First-principles data

Formula & Symmetry & Case & Method & Remark & E$_{surf}$ [J/m²] \\
\hline
ordered In$_{0.25}$Al$_{0.75}$As$_{0.5}$Sb$_{0.5}$ & P3m1 & (11$\bar{2}$0) surface plane, thickness t = 10.6 Å & SCAN & doubtful: it includes the strain energy of another functional's geometry & 0.47 \\
BaYNO & Pca2$_{1}$ & (110) surface plane, thickness t = 10.9 Å & r2SCAN meta-GGA & - & 0.68 \\
MgBeSe$_{2}$ & Cm & (010) surface plane, thickness t = 7.7 Å & r2SCAN+D3(BJ)-ATM & - & 0.55 \\
Zn$_{2}$SiO$_{4}$ & I$\bar{4}$2m & (100) surface plane, thickness t = 9.4 Å & rigid-ion Morse (force field) & - & 1.24 \\